DFT results

With DFT (r2SCAN), we obtain for a P dopant on a N site (P_N) in hexagonal N₂TaW (space group P6̄m2) (on 1 of 18 sublattice sites) a cell length a of 2.932 Å, a unit cell dimension c of 5.808 Å, an average distance from the dopant site to its 6 nearest neighbors of 2.353 Å and a volume change per atom of 2.767 %.
Calculations on tetragonal As₂BaMnNb(100) (space group I4̄m2) (film thickness 6.0 Å) with DFT-PBEsol yield a surface formation energy of 1.32 J/m2.